HSE06 on r²SCAN geometries gives an O atom (bonded to 1 In and 2 Ga; 3.28 Å from the defect) at an O vacancy (charge +2; the missing O was bonded to 1 Ga and 3 Zn; nearest metals Zn at 2.1 Å, Zn at 2.1 Å, Ga at 2.1 Å, Zn at 2.3 Å and Ga at 3.1 Å) in InGaZnO4 with an amorphous structure (remark: such values missed their lab check; a learned potential made the glass) an oxygen-17 quadrupolar coupling C_Q of 4.21 MHz.